{"compound": "diamond-cubic germanium", "space_group": "Fd-3m, No. 227", "system": "Si_Ge-S_Ge, at the measured lattice, charge +1, spin 1/2, about Cs symmetry, nucleus: Ge with 4 Ge at 2.44 to 2.45 Å, 6.09 Å from the atom with the most spin", "method": "HSE06", "spin-up minus spin-down electron count in the atom's Voronoi cell [electrons]": 0.024, "l = 0 projected spin population in the atom's PAW sphere [electrons]": 0.003, "p-orbital spin population in the atom's PAW sphere [electrons]": 0.011}
{"compound": "beta-trisilicon tetranitride", "system": "Hf_Si-B_Si, charge 0, spin 1/2, about Cs symmetry, nucleus: Hf with 5 N at 1.97 to 2.62 Å, part of the defect, 2.04 Å from the atom with the most spin", "method": "r2SCAN on HSE06 geometries", "spin-up minus spin-down electron count in the atom's Voronoi cell [electrons]": -0.009}
{"compound": "monoclinic zirconium oxide", "space_group": "P2₁/c, No. 14", "system": "Oᵢ-Cl_O, charge -2, spin 1/2, on the O site with 3 Zr at a mean 2.09 Å, about C1 symmetry, nucleus: Zr with 7 O at 2.05 to 2.21 Å, 3.38 Å from the atom with the most spin", "method": "r2SCAN on HSE06 geometries", "spin-up minus spin-down electron count in the atom's Voronoi cell [electrons]": 0.025}
{"compound": "c-elemental silicon", "system": "Zn_Si-S_Si, charge +1, spin 1/2, about Cs symmetry, nucleus: Si with 4 Si at 2.35 to 2.36 Å, 3.81 Å from the atom with the most spin, mean of 2 alike, the higher in isotropic coupling's size of 2 such", "method": "DD-PBE0 on HSE06 geometries", "remark": "probably depends on the cell's size", "spin-up minus spin-down electron count in the atom's Voronoi cell [electrons]": 0.018}
{"compound": "α-aluminium oxide", "space_group": "R-3c, No. 167", "system": "Cuᵢ-N_O, charge +3, spin 3/2, about C1 symmetry, nucleus: O with 4 Al at 1.89 to 2.17 Å and 1 Cu at 1.93 Å, 2.75 Å from the atom with the most spin", "method": "r2SCAN on HSE06 geometries", "spin-up minus spin-down electron count in the atom's Voronoi cell [electrons]": 0.161}
{"compound": "o-hafnium dioxide", "space_group": "Pca2₁, No. 29", "system": "La_Hf-F_O, charge +1, spin 1/2, on the O site with 3 Hf at a mean 2.10 Å, about C1 symmetry, nucleus: Hf with 7 O at 2.01 to 2.33 Å, 2.09 Å from the atom with the most spin", "method": "DD-PBE0 on HSE06 geometries", "remark": "a lower, rearranged state exists; the electron may be partly the host's own", "spin-up minus spin-down electron count in the atom's Voronoi cell [electrons]": -0.011}
{"compound": "zinc-blende SiGe", "space_group": "F-43m", "system": "Ag on Si's site, an ordered alloy, charge -1, spin 1, about C3v symmetry, nucleus: Ge with 3 Si at 2.36 to 2.37 Å and 1 Ag at 2.44 Å, 2.44 Å from the atom with the most spin", "method": "PBEsol on HSE06 geometries", "remark": "the ground state is unsure", "spin-up minus spin-down electron count in the atom's Voronoi cell [electrons]": 0.018}
{"compound": "ZrSiO4", "space_group": "I41/amd", "system": "La on Zr's site next to interstitial H, charge -1, spin 1/2, about C1 symmetry, nucleus: Si with 4 O at 1.59 to 1.68 Å, 3.94 Å from the atom with the most spin", "method": "HSE06", "remark": "this charge is never the stable one", "spin-up minus spin-down electron count in the atom's Voronoi cell [electrons]": 0.001, "l = 0 projected spin population in the atom's PAW sphere [electrons]": 0.001, "p-orbital spin population in the atom's PAW sphere [electrons]": 0.001}
{"compound": "cubic diamond (carbon)", "system": "Mg_C-Be_C, charge -1, spin 1/2, about Cs symmetry, nucleus: C with 4 C at 1.53 to 1.55 Å, 2.38 Å from the atom with the most spin, mean of 2 alike", "method": "r2SCAN on HSE06 geometries", "spin-up minus spin-down electron count in the atom's Voronoi cell [electrons]": 0.035}
{"compound": "ordered Hf₀.₅Zr₀.₅O₂", "space_group": "Pc, No. 7", "system": "W_Hf-F_O, polar orthorhombic phase, Hf and Zr in alternate (001) planes, charge -1, spin 1, on the O site with 2 Hf and 1 Zr at a mean 2.11 Å, about C1 symmetry, nucleus: Hf with 7 O at 2.06 to 2.21 Å, 3.18 Å from the atom with the most spin", "method": "r2SCAN on HSE06 geometries", "spin-up minus spin-down electron count in the atom's Voronoi cell [electrons]": 0.036}
{"compound": "3C-carborundum", "system": "Mg_Si center, 3C polytype, charge -1, spin 1/2, about C3v symmetry, nucleus: C with 3 Si at 1.82 to 1.83 Å and 1 Mg at 2.06 Å, 3.44 Å from the atom with the most spin, mean of 3 alike", "method": "r2SCAN on HSE06 geometries", "spin-up minus spin-down electron count in the atom's Voronoi cell [electrons]": 0.041}
{"compound": "A-type lanthanum(III) oxide", "system": "V_La-Hf_La, charge +1, spin 1/2, about C1 symmetry, nucleus: La with 8 O at 2.29 to 2.95 Å, 2.79 Å from the atom with the most spin", "method": "HSE06", "remark": "a lower, rearranged state exists", "spin-up minus spin-down electron count in the atom's Voronoi cell [electrons]": 0.000, "N_d↑ − N_d↓ in the atom's PAW sphere [electrons]": -0.001}
{"compound": "zinc-blende indium(III) phosphide", "system": "V_In-P_In, charge 0, spin 1/2, about Cs symmetry, nucleus: P with 3 In at 2.51 to 2.53 Å, 3.92 Å from the atom with the most spin, mean of 2 alike", "method": "HSE06", "remark": "a lower, rearranged state exists", "spin-up minus spin-down electron count in the atom's Voronoi cell [electrons]": 0.022, "l = 0 projected spin population in the atom's PAW sphere [electrons]": 0.004, "p-orbital spin population in the atom's PAW sphere [electrons]": 0.010}
{"compound": "beta-gallia", "system": "Fe_Ga center, charge -1, spin 2, on the Ga site with 6 O at a mean 2.00 Å, about Cs symmetry, nucleus: Fe with 6 O at 2.01 to 2.22 Å, part of the defect and with the most spin", "method": "HSE06", "spin-up minus spin-down electron count in the atom's Voronoi cell [electrons]": 3.701, "l = 0 projected spin population in the atom's PAW sphere [electrons]": 0.015, "p-orbital spin population in the atom's PAW sphere [electrons]": 0.017, "N_d↑ − N_d↓ in the atom's PAW sphere [electrons]": 3.639}
{"compound": "zinc-blende gallium(III) phosphide", "system": "Ti_Ga center, charge 0, spin 1/2, about D2 symmetry, nucleus: Ti with 4 P at 2.42 to 2.43 Å, part of the defect and with the most spin", "method": "PBEsol on HSE06 geometries", "remark": "another electronic state than HSE06's", "spin-up minus spin-down electron count in the atom's Voronoi cell [electrons]": 0.815}
{"compound": "BN", "space_group": "F-43m", "system": "Cu on B's site, charge 0, spin 1, about C2v symmetry, nucleus: Cu with 4 N at 1.79 to 1.82 Å, part of the defect and with the most spin", "method": "DD-PBE0 on HSE06 geometries", "spin-up minus spin-down electron count in the atom's Voronoi cell [electrons]": 0.795}
{"compound": "rutile germanium oxide", "system": "Au_Ge center, charge 0, spin 1/2, about C2h symmetry, nucleus: Au with 6 O at 1.96 to 2.10 Å, part of the defect and with the most spin", "method": "DD-PBE0 on HSE06 geometries", "spin-up minus spin-down electron count in the atom's Voronoi cell [electrons]": 0.442}
{"compound": "2H-aluminium nitride", "system": "Tc_Al center, charge -2, spin 2, about Cs symmetry, nucleus: Al with 4 N at 1.87 to 1.90 Å, 5.09 Å from the atom with the most spin, mean of 2 alike", "method": "DD-PBE0 on HSE06 geometries", "spin-up minus spin-down electron count in the atom's Voronoi cell [electrons]": 0.006}
{"compound": "cubic magnesia (MgO)", "space_group": "Fm-3m, No. 225", "system": "Hᵢ-N_O, charge -1, spin 1/2, about Cs symmetry, nucleus: O with 1 H at 1.91 Å and 6 Mg at 2.02 to 2.26 Å, 1.91 Å from the atom with the most spin, mean of 2 alike", "method": "r2SCAN on HSE06 geometries", "remark": "this charge is never the stable one", "spin-up minus spin-down electron count in the atom's Voronoi cell [electrons]": 0.126}
{"compound": "cassiterite (stannic oxide)", "system": "In_Sn center, charge +1, spin 1, about C2v symmetry, nucleus: Sn with 6 O at 2.04 to 2.07 Å, 4.76 Å from the atom with the most spin, mean of 2 alike", "method": "HSE06", "spin-up minus spin-down electron count in the atom's Voronoi cell [electrons]": 0.000}
{"compound": "tetragonal hafnium orthosilicate (HfSiO₄)", "space_group": "I4₁/amd, No. 141", "system": "Hᵢ-Al_Si, charge +1, spin 1/2, about C1 symmetry, nucleus: Hf with 8 O at 2.05 to 2.31 Å, 2.2 Å from the atom with the most spin", "method": "r2SCAN on HSE06 geometries", "spin-up minus spin-down electron count in the atom's Voronoi cell [electrons]": -0.011}
{"compound": "zinc-blende gallium(III) arsenide", "space_group": "F-43m, No. 216", "system": "V_As-Si_As, charge +1, spin 1/2, about Cs symmetry, nucleus: Ga with 3 As at 2.40 Å, 4.34 Å from the atom with the most spin, mean of 2 alike", "method": "DD-PBE0 on HSE06 geometries", "remark": "this charge is never the stable one", "spin-up minus spin-down electron count in the atom's Voronoi cell [electrons]": 0.089}